DFT results

La6Ge2Te3S (space group P-1), neutral La interstitial, 36-atom cell by mBEEF -> density of states N(E) averaged over approximately EF ± 0.4 eV 0.460 states/eV per atom
CdSn2As2 (space group R-3m, no. 166) by PBEsol -> density of states N(E) averaged over approximately EF ± 0.4 eV 0.296 states/eV per atom
TaIr5Al4 (space group P4/mmm, no. 123) by PBEsol -> density of states N(E) averaged over approximately EF ± 0.4 eV 0.215 states/eV per atom
SrFe2PAs (space group I4mm, no. 107), neutral Sr-site vacancy (V(Sr)), 25-atom cell by PBEsol -> density of states N(E) averaged over approximately EF ± 0.4 eV 0.760 states/eV per atom
Ag6SnSb (space group P4/mmm, no. 123) by WC (remark: doubtful) -> density of states N(E) averaged over approximately EF ± 0.4 eV 0.274 states/eV per atom
TaNb9C5 (space group P3m1) by AM05 -> density of states N(E) averaged over approximately EF ± 0.4 eV 0.488 states/eV per atom
La2CuZn4Ga3 (space group C222) by r²SCAN+D3(BJ)-ATM -> density of states N(E) averaged over approximately EF ± 0.4 eV 0.435 states/eV per atom
copper germanium sulfide (space group Imm2, no. 44), Zn atom occupying a Ge lattice site (Zn(Ge)), 1 in 5 by PBEsol -> density of states N(E) averaged over approximately EF ± 0.4 eV 0.302 states/eV per atom
FePt2Ni5 (space group Cmmm, no. 65) by TM -> density of states N(E) averaged over approximately EF ± 0.4 eV 1.071 states/eV per atom, DOS spin polarization near EF -51.71 %, largest atomic spin magnetic moment 2.998 Bohr magnetons
K2MgCoH6 (space group P-3), neutral Li interstitial, 30-atom cell by rev-vdW-DF2 -> density of states N(E) averaged over approximately EF ± 0.4 eV 0.258 states/eV per atom
RhCuAl2 (space group Fm-3m, no. 225), Pb atom occupying an Al lattice site (Pb(Al)), 1 in 16 by LDA -> density of states N(E) averaged over approximately EF ± 0.4 eV 0.365 states/eV per atom
HfTiNbN3 (space group P3m1, no. 156), C atom occupying a N lattice site (C(N)) (next to 3 Hf and 3 Nb), 1 in 27 by SCAN+rVV10 (remark: doubtful: the result may have an error that comes from the set-up or the analysis) -> density of states N(E) averaged over approximately EF ± 0.4 eV 0.355 states/eV per atom
W2TiMoTe8 (space group P3m1, no. 156) by HSEsol -> density of states N(E) averaged over approximately EF ± 0.4 eV 0.122 states/eV per atom
ZrW2MoSe8 (space group Pmm2, no. 25) by rev-vdW-DF2 -> density of states N(E) averaged over approximately EF ± 0.4 eV 0.341 states/eV per atom
Ti6V7 (space group R-3m, no. 166), neutral Ti-site vacancy (v(Ti)) (14-fold site), 52-atom cell by r²SCAN+D3(BJ) -> density of states N(E) averaged over approximately EF ± 0.4 eV 1.638 states/eV per atom
ordered Ta0.6Nb0.4N (space group P-6m2, no. 187), C atom occupying a N lattice site (C(N)) (next to 6 Nb), 6.67% C by r²SCAN+rVV10 -> density of states N(E) averaged over approximately EF ± 0.4 eV 0.203 states/eV per atom
Pt2AuCu9 (space group P4/mmm, no. 123), neutral Pt-site vacancy (V(Pt)), 48-atom cell by optPBE-vdW -> density of states N(E) averaged over approximately EF ± 0.4 eV 0.321 states/eV per atom
Au5Ag7 (space group Pmm2) by HSE06 -> density of states N(E) averaged over approximately EF ± 0.4 eV 0.228 states/eV per atom
Rb2LiCdF6 (space group Fm-3m, no. 225), Na atom occupying a Li lattice site (Na(Li)), 1 in 4 by BEEF-vdW -> density of states N(E) averaged over approximately EF ± 0.4 eV 0.647 states/eV per atom
Ta3ZnC2 (space group P6_3/mmc, no. 194), Zr atom occupying a Ta lattice site (Zr(Ta)) (6-fold site), 1 in 24 by r²SCAN+SOC -> density of states N(E) averaged over approximately EF ± 0.4 eV 0.366 states/eV per atom
HfOsP (space group P31m) by LDA -> density of states N(E) averaged over approximately EF ± 0.4 eV 0.462 states/eV per atom
BaYMnS4 (space group P21/m), neutral Y-on-Mn antisite, 28-atom cell by PBEsol -> density of states N(E) averaged over approximately EF ± 0.4 eV 0.176 states/eV per atom, DOS spin polarization near EF 80.18 %, total magnetic moment per cell 12 Bohr magnetons, largest atomic spin magnetic moment 3.192 Bohr magnetons
NbTi2SiC4 (space group P3m1, no. 156), N atom occupying a C lattice site (N(C)) (next to 3 Si and 1 Ti), 1 in 16 by r²SCAN+SOC -> density of states N(E) averaged over approximately EF ± 0.4 eV 0.361 states/eV per atom
NbSe2 (space group P63/mmc), Sb substituting for Se (site 2 of 2), 1 in 32 by GFN1-xTB (tight binding) (remark: doubtful: the cells may differ in a second way, such as a distortion that only some of them made, so their differences needn't come from the stated change) -> density of states N(E) averaged over approximately EF ± 0.4 eV 1.004 states/eV per atom
La8As3PSe4 (space group R-3m, no. 166), neutral P on the As site (P(As)), 32-atom cell by r²SCAN+D4+SOC -> density of states N(E) averaged over approximately EF ± 0.4 eV 0.421 states/eV per atom
MgRh4Al3 (space group P4/mmm) by PBEsol -> density of states N(E) averaged over approximately EF ± 0.4 eV 0.182 states/eV per atom
Hf2Zr2N3 (space group P-1), O substituting for N (next to 2 Hf and 4 Zr), 1 in 12 by r²SCAN+D3(BJ)-ATM -> density of states N(E) averaged over approximately EF ± 0.4 eV 0.367 states/eV per atom
Pt3Cu17AuZn3 (space group C2, no. 5) by AM05 -> density of states N(E) averaged over approximately EF ± 0.4 eV 0.346 states/eV per atom
Mg4Ag5Bi (space group P4/mmm, no. 123), Pb atom occupying a Bi lattice site (Pb(Bi)), 1 in 4 by vdW-DF-cx (remark: doubtful) -> density of states N(E) averaged over approximately EF ± 0.4 eV 0.276 states/eV per atom
YPdZnGe2 (space group I-4m2), Al substituting for Ge, 1 in 10 by r²SCAN+D3(BJ) -> density of states N(E) averaged over approximately EF ± 0.4 eV 0.214 states/eV per atom
WSnS2Se2, Te atom occupying a Se lattice site (Te(Se)) (2-fold site) in a sheet, 12.5% Te by LDA (remark: doubtful) -> density of states N(E) averaged over approximately EF ± 0.4 eV 0.400 states/eV per atom
Ca3AuAl3Ge2 (space group P31m, no. 157), neutral Al on the Ca site (Al(Ca)), 27-atom cell by PBEsol -> density of states N(E) averaged over approximately EF ± 0.4 eV 0.261 states/eV per atom